Calculated properties

B3LYP-D4/C-PCM gives the fourth intermediate in the aqueous cleavage of the Ge-N bond of GeF3-NHGe(OH)3 (a cluster model of the oxidised surface of a nitride of Ge) by OH⁻ (3 further explicit waters, etchant at 1 mol/L, associative path; at this point: adduct) a Ge(central)–N(leaving) bond length of 2.103 Å.